DFT results

When ordered In0.5Al0.5Sb (space group F-43m, no. 216) is calculated with DFT (PBEsol), the volume per atom is 31.9 A^3/atom. When SiSe2 (space group Ibam, no. 72) (under biaxial strain of +0.75% in the (100) plane) is calculated with DFT-LDA, the calculated Eg^dir is 1.544 eV. When ordered Sn0.25Si0.25Ge0.5 (space group R3m, no. 160) is calculated with DFT (PBEsol), the crystal density is 4.896 g/cm^3 and the average nearest-neighbor distance is 2.459 Å. When defect chalcopyrite CdGa2Te4 (under biaxial strain of +1% in the (100) plane) is calculated with DFT (PBEsol), the calculated Eg^dir is 1.038 eV. When YAlO3 (space group I4/mcm, no. 140) is calculated with MS2 (remark: doubtful), the directional harmonic mean hole mass ⟨1/mh*⟩⁻¹ is 1.998 m0. When WHfCSi (space group R3m, no. 160) is calculated with r2SCAN meta-GGA (remark: doubtful), the near-Fermi-level density of states (DOS, window half-width ≈ 0.2 eV) is 0.239 states/eV per atom. When Bi2MoO6 (space group Cmce) is calculated with GLLB-SC (remark: doubtful), the directional harmonic mean hole mass ⟨1/mh*⟩⁻¹ is 2.412 m0. We ran DFT-LDA on ordered Sc0.75Al0.25N (space group Pm-3m, no. 221) and found that its volume per atom is 10.4 A^3/atom.